Computed values

We ran r²SCAN on monoclinic Ca6S5Se (C2/m) and found that its average Ca-site bond length (6 nearest neighbors) is 2.869 Å.

When monoclinic Ca2AgCuS4 (C2/m) is calculated with r²SCAN, the average Ca-site bond length (6 nearest neighbors) is 2.803 Å.